First-principles data

1. initially bare Si(100), with buckled dimers (p(2×2)), then modified (added HBr: 3.4 per nm²), recoil ejection of Br from the surface, kick along the outward normal to the Br atom, which has 1 Br-Si bond to the surface and is outermost, 1.18 nm² cell at 0 K: PBEsol on r2SCAN geometries (remark: the same calculation in r2SCAN missed its lab check on differences between elements' cohesive energies) rigid dissociation energy for loss of neutral Br (no atoms relaxed) 3.84 eV